Formula, Theory, Remark, Result
"amorphous As–Te–Se (5 at.% As, 58 at.% Te and 37 at.% Se)", r2SCAN+rVV10, a learned potential made the glass, ε(0) 31.1
amorphous Al0.38Si0.36B0.26Ox, r2SCAN, a learned potential made the glass, ε_s 4.899
amorphous Sn0.63In0.19Al0.18Ox, r2SCAN, a learned potential made the glass, ε_s 15.097
amorphous Al0.71Mg0.29Ox, r2SCAN, a learned potential made the glass, ε_s 8.802